NaCdP in F-43m; rSCAN; theoretical band gap 0.5 eV
Hg4SnPb3S4 in P3m1; HSE12s; theoretical band gap 0.2 eV
As1 Br2 Ca3 F1 in No. 123; PBEsol+D3(BJ); theoretical band gap 1.6 eV
ordered Mg0.25Hg0.75Se0.5Te0.5 in No. 35; vdW-DF3-opt1; theoretical band gap 0.0 eV